Calculated properties

## gaseous WO2H(OiPr), name: hydrido(isopropoxo)dioxotungsten
binary-encounter-Bethe (BEB) theory on G0W0 levels//ωB97X-D3(BJ) results
remark: not checked against measurements
Maxwellian EII rate coefficient at kT_e = 2 eV: 2e-16 m³/s
Maxwellian EII rate coefficient at kT_e = 3 eV: 2.2e-15 m³/s
Maxwellian EII rate coefficient at kT_e = 5 eV: 1.8e-14 m³/s
Maxwellian EII rate coefficient at kT_e = 10 eV: 1.1e-13 m³/s

## gaseous Ni(NH3), name: amminenickel
binary-encounter-Bethe (BEB) theory on G0W0 levels//ωB97X-D3(BJ) results
remark: not checked against measurements; a ground state's spin is unsure; spin-contaminated
Maxwellian EII rate coefficient at kT_e = 2 eV: 2.6e-15 m³/s
Maxwellian EII rate coefficient at kT_e = 3 eV: 9.4e-15 m³/s
Maxwellian EII rate coefficient at kT_e = 5 eV: 3.1e-14 m³/s
Maxwellian EII rate coefficient at kT_e = 10 eV: 9.7e-14 m³/s

## gaseous GaH2(OEt), name: ethoxodihydridogallium
binary-encounter-Bethe (BEB) theory on G0W0 levels//ωB97X-D3(BJ) results
remark: not checked against measurements
Maxwellian EII rate coefficient at kT_e = 2 eV: 2.1e-16 m³/s
Maxwellian EII rate coefficient at kT_e = 3 eV: 1.9e-15 m³/s
Maxwellian EII rate coefficient at kT_e = 5 eV: 1.4e-14 m³/s
Maxwellian EII rate coefficient at kT_e = 10 eV: 7.5e-14 m³/s

## gaseous SnH2(OH)2, name: dihydridodihydroxotin
binary-encounter-Bethe (BEB) theory on G0W0 levels//ωB97X-D3(BJ) results
remark: not checked against measurements
Maxwellian EII rate coefficient at kT_e = 2 eV: 1.3e-16 m³/s
Maxwellian EII rate coefficient at kT_e = 3 eV: 1.3e-15 m³/s
Maxwellian EII rate coefficient at kT_e = 5 eV: 9.7e-15 m³/s
Maxwellian EII rate coefficient at kT_e = 10 eV: 5.5e-14 m³/s

## gaseous Ta(NEtMe)2, name: bis(ethylmethylamido)tantalum
binary-encounter-Bethe (BEB) theory on G0W0 levels//ωB97X-D3(BJ) results
remark: not checked against measurements
Maxwellian EII rate coefficient at kT_e = 2 eV: 4.3e-15 m³/s
Maxwellian EII rate coefficient at kT_e = 3 eV: 1.8e-14 m³/s
Maxwellian EII rate coefficient at kT_e = 5 eV: 7e-14 m³/s
Maxwellian EII rate coefficient at kT_e = 10 eV: 2.7e-13 m³/s

## gaseous MoO2(NH2)(iPr-amd), name: amido(N,N'-diisopropylacetamidinato)dioxomolybdenum
binary-encounter-Bethe (BEB) theory on G0W0 levels//ωB97X-D3(BJ) results
remark: not checked against measurements
Maxwellian EII rate coefficient at kT_e = 2 eV: 9e-16 m³/s
Maxwellian EII rate coefficient at kT_e = 3 eV: 7.2e-15 m³/s
Maxwellian EII rate coefficient at kT_e = 5 eV: 4.7e-14 m³/s
Maxwellian EII rate coefficient at kT_e = 10 eV: 2.5e-13 m³/s

## gaseous HfF(NMe2)3, name: tris(dimethylamido)fluorohafnium
binary-encounter-Bethe (BEB) theory on G0W0 levels//ωB97X-D3(BJ) results
remark: not checked against measurements
Maxwellian EII rate coefficient at kT_e = 2 eV: 1.1e-15 m³/s
Maxwellian EII rate coefficient at kT_e = 3 eV: 7.4e-15 m³/s
Maxwellian EII rate coefficient at kT_e = 5 eV: 4.4e-14 m³/s
Maxwellian EII rate coefficient at kT_e = 10 eV: 2.2e-13 m³/s

## gaseous Pt(OH)(acac), name: (acetylacetonato)(hydroxo)platinum
binary-encounter-Bethe (BEB) theory on Hartree-Fock orbitals with an ωB97M-V threshold results
remark: not checked against measurements
Maxwellian EII rate coefficient at kT_e = 2 eV: 5.3e-16 m³/s
Maxwellian EII rate coefficient at kT_e = 3 eV: 3.9e-15 m³/s
Maxwellian EII rate coefficient at kT_e = 5 eV: 2.5e-14 m³/s
Maxwellian EII rate coefficient at kT_e = 10 eV: 1.3e-13 m³/s

## gaseous GeCl2(NH3), name: amminedichlorogermanium
binary-encounter-Bethe (BEB) theory on G0W0 levels//ωB97X-D3(BJ) results
remark: not checked against measurements
Maxwellian EII rate coefficient at kT_e = 2 eV: 5.2e-16 m³/s
Maxwellian EII rate coefficient at kT_e = 3 eV: 4e-15 m³/s
Maxwellian EII rate coefficient at kT_e = 5 eV: 2.4e-14 m³/s
Maxwellian EII rate coefficient at kT_e = 10 eV: 1.1e-13 m³/s

## gaseous Si(NHtBu), name: (tert-butylamido)silicon
binary-encounter-Bethe (BEB) theory on G0W0 levels//ωB97X-D3(BJ) results
remark: not checked against measurements
Maxwellian EII rate coefficient at kT_e = 2 eV: 1.3e-15 m³/s
Maxwellian EII rate coefficient at kT_e = 3 eV: 6.7e-15 m³/s
Maxwellian EII rate coefficient at kT_e = 5 eV: 3.2e-14 m³/s
Maxwellian EII rate coefficient at kT_e = 10 eV: 1.4e-13 m³/s

## gaseous Zr(OH)4, name: tetrahydroxozirconium
binary-encounter-Bethe (BEB) theory on G0W0 levels//ωB97X-D3(BJ) results
remark: not checked against measurements
Maxwellian EII rate coefficient at kT_e = 2 eV: 2.2e-16 m³/s
Maxwellian EII rate coefficient at kT_e = 3 eV: 2.1e-15 m³/s
Maxwellian EII rate coefficient at kT_e = 5 eV: 1.5e-14 m³/s
Maxwellian EII rate coefficient at kT_e = 10 eV: 8.2e-14 m³/s

## gaseous SnH2(NH2)2, name: diamidodihydridotin
binary-encounter-Bethe (BEB) theory on G0W0 levels//ωB97X-D3(BJ) results
remark: not checked against measurements
Maxwellian EII rate coefficient at kT_e = 2 eV: 3.2e-16 m³/s
Maxwellian EII rate coefficient at kT_e = 3 eV: 2.5e-15 m³/s
Maxwellian EII rate coefficient at kT_e = 5 eV: 1.6e-14 m³/s
Maxwellian EII rate coefficient at kT_e = 10 eV: 7.9e-14 m³/s